Computed values

Calculations on an N dangling bond (backed by two Si) with Se in place of the N near the interface of SiO2 on Si3N4 (4.4 Å into the amorphous Si3N4 from interface 1) with DFT-r2SCAN (remark: one site in one model; shallow levels aren't counted) yield an energetically favored charge state with the Fermi level at the top of the valence band of amorphous Si3N4 of 1 e and a q at EF = E_CBM of amorphous Si3N4 of 0.00 e.